Calculated properties

r²SCAN ΔSCF on r²SCAN+rVV10 geometries run on clean InP(110), surface P atom (bonded to H and 3 In; 0.4 Å below the adsorbate-free surface's top heavy atom) beside reacted HCl (split into Cl (on In) and H (on P)), adsorption density 0.68 nm⁻² (remark: its lab check passed, but had no case like this; other products may be lower) finished: P 2p3/2 BE (vs. E_vac of the adsorbate-free surface, one-point calibration to experiment) = 134.22 eV, E_B(P 2p3/2) − E_B(substrate P 2p3/2) = 0.90 eV, initial-state contribution to the P 2p3/2 core-level shift relative to the substrate peak = 0.50 eV, screening component of the substrate-referenced phosphorus 2p3/2 binding-energy shift = 0.40 eV